First-principles data

B2LaOs2 in Fddd by DFT-r2SCAN => number of electrons in occupied 2p states per B atom 2.5, occupied B 2p band center relative to the Fermi level -3.54 eV
Pd7S4 in P2_12_12 by DFT-r2SCAN => Pd 4d partial density of states at the Fermi level per eV per Pd atom 0.38, S 3p partial density of states at the Fermi level per eV per S atom 0.32
Sr2Rh4Sn3As in P-4m2, 119Sn Mössbauer spectrum by DFT-r2SCAN => site-averaged isomer shift δ_IS (CaSnO3 or SnO2 reference) 1.77 mm/s
Cd2InPd3 in Cmmm by DFT-r2SCAN => reflectivity for light of wavelength 450 nm 39 %, reflectivity for light of wavelength 550 nm 50 %, reflectivity for light of wavelength 633 nm 71 %, reflectivity for light of wavelength 650 nm 75 %